Simulation summary

## perovskite TlMnF$_3$
PBE results
remark: not the ground state
shear modulus (Hill average): 23.41 GPa
Young's modulus (Hill average): 62.69 GPa
elastic constant C11: 98.62 GPa
elastic constant C12: 48.03 GPa
elastic constant C44: 22.23 GPa
largest spin moment on one atom: 4.225 μB
experiment: ordered moment 4.9 μB (cubic perovskite, for Mn, 4.2 K, neutron diffraction)

## SnCdO$_2$ (P4mm, tetragonal)
vdW-DF-cx results
volume: 17 Å³/atom

## B$_2$NSb (R3m, rhombohedral)
RPBE results
density of states within about 0.2 eV of the Fermi level: 0.204 states/eV per atom
mean Fermi velocity: 4.620 10⁵ m/s

## Ni2HgSn (P-6m2)
PBE results
volume: 18 Å³/atom